Crystal  Symmetry  System  Functional  Remark  Result
tetragonal ordered Rb₀.₅K₀.₅LiSe  P4mm, #99  -  MACE-MPA-0 (machine-learned potential)  -  incompressibility 22 GPa
tetragonal ordered Zr₀.₅Ti₀.₅CoCuIn  P-4m2, #115  +1.6% (110) biaxial strain, out-of-plane dimension fixed  PBEsol  without LO-TO splitting  maximum zone-center phonon frequency (no LO-TO splitting) 226 cm-1